Calculated properties

Within r2SCAN with HSE06 band edges, a H self-interstitial (H_i) in Ba2NH [#166] is found to have a (+1/−1) level relative to the valence band maximum of 1.68 eV and a (+1/−1) level's depth below the conduction band minimum of 0.31 eV.

Within HSE06, Ba incorporated on the Cs sublattice (BaCs) in CsSbH2Cl8 [#2] (remark: further charges may be stable) is found to have a (+1/0) level relative to the valence band maximum of 2.62 eV, a (+1/0) level's depth below the conduction band minimum of 0.78 eV, a (0/−1) level relative to the valence band maximum of 2.97 eV and a (0/−1) level's depth below the conduction band minimum of 0.42 eV.

Within r2SCAN with HSE06 band edges, Mg incorporated on the Cu sublattice (MgCu) in SrCu2GeSe4 [#40] is found to have a (+1/−1) level relative to the valence band maximum of 1.50 eV and a (+1/−1) level's depth below the conduction band minimum of 0.20 eV.

N on Se's site in K2ThSeS2 [C2/m] was studied in HSE06, where its (+2/+1) level relative to the valence band maximum equals 0.49 eV, its (+2/+1) level's depth below the conduction band minimum equals 3.17 eV, its (+1/−1) level relative to the valence band maximum equals 1.31 eV and its (+1/−1) level's depth below the conduction band minimum equals 2.35 eV.

A Hf-on-Ti antisite defect (HfTi) in ordered Hf0.5Ti0.5O2 [#88] was studied in r2SCAN with HSE06 band edges (remark: Its formation energy is below zero at every Fermi level, so either the crystal takes up this defect in bulk, or a competing phase that would limit it isn't listed), where its (+2/0) level relative to the valence band maximum equals 0.53 eV and its (+2/0) level's depth below the conduction band minimum equals 4.44 eV.

Within r2SCAN with HSE06 band edges, F incorporated on the O sublattice (FO) in GeSi2O6 [#15] (8f site, fractional coordinates 0.11, 0.12, 0.55) is found to have a (+1/0) level relative to the valence band maximum of 3.94 eV, a (+1/0) level's depth below the conduction band minimum of 2.69 eV, a (0/−1) level relative to the valence band maximum of 4.41 eV and a (0/−1) level's depth below the conduction band minimum of 2.22 eV.

Within HSE06, the H-Sc pair (H_i–Sc_Hf) in baddeleyite-type HfO2 is found to have a (+1/0) level relative to the valence band maximum of 0.32 eV, a (+1/0) level's depth below the conduction band minimum of 5.36 eV, a (0/−2) level relative to the valence band maximum of 4.37 eV and a (0/−2) level's depth below the conduction band minimum of 1.32 eV.

Cl incorporated on the O sublattice (ClO) in LiZn(CO3)(OH) [#31] (on the 2a site, fractional coordinates 0, 0.53, 0.94) was studied in r2SCAN with HSE06 band edges, where its (+1/−1) level relative to the valence band maximum equals 4.30 eV and its (+1/−1) level's depth below the conduction band minimum equals 1.63 eV.

Within r2SCAN+rVV10 with HSE06 band edges, interstitial H in Cd2SeS [P-4m2] (remark: further charges may be stable) is found to have a (+1/−1) level relative to the valence band maximum of 1.67 eV and a (+1/−1) level's depth below the conduction band minimum of 0.09 eV.

Within DD-RSH-CAM, Hf incorporated on the In sublattice (HfIn) in zincblende InAs (remark: further charges may be stable) is found to have a (+1/0) level relative to the valence band maximum of 0.47 eV and a (+1/0) level's depth below the conduction band minimum of 0.00 eV.

Within HSE06, Se vacancy in Ag2InBSe4 [I-4] (remark: further charges may be stable) is found to have a (+2/0) level relative to the valence band maximum of 0.48 eV and a (+2/0) level's depth below the conduction band minimum of 1.03 eV.

Fe incorporated on the Ti sublattice (FeTi) in titanite (CaTiSiO5) [#15] was studied in HSE06, where its (+1/0) level relative to the valence band maximum equals 0.73 eV, its (+1/0) level's depth below the conduction band minimum equals 3.96 eV, its (0/−1) level relative to the valence band maximum equals 1.60 eV, its (0/−1) level's depth below the conduction band minimum equals 3.09 eV, its (−1/−2) level relative to the valence band maximum equals 4.25 eV and its (−1/−2) level's depth below the conduction band minimum equals 0.44 eV.

Within DD-RSH-CAM, Sb incorporated on the Te sublattice (SbTe) in Zn2Te3O8 [#15] (8f site, fractional coordinates 0.14, 0.2, 0.05) is found to have a (+1/−1) level relative to the valence band maximum of 2.41 eV and a (+1/−1) level's depth below the conduction band minimum of 3.48 eV.

Interstitial F next to interstitial H in InGaZnO4 [P2/m] (an ordered alloy) was studied in HSE06, where its (+1/0) level relative to the valence band maximum equals 0.56 eV and its (+1/0) level's depth below the conduction band minimum equals 2.43 eV.

Within r2SCAN+rVV10 with HSE06 band edges, Al incorporated on the Mg sublattice (AlMg) in ordered Mg0.8Zn0.2Se [#160] (on the 3a site, fractional coordinates 0, 0, 0.4) is found to have a (+1/0) level relative to the valence band maximum of 2.99 eV and a (+1/0) level's depth below the conduction band minimum of 0.05 eV.

Within HSE06, a Ta-on-In antisite defect (TaIn) in InTa(PO4)2(SO4) [#9] (remark: further charges may be stable) is found to have a (+2/+1) level relative to the valence band maximum of 3.72 eV and a (+2/+1) level's depth below the conduction band minimum of 1.32 eV.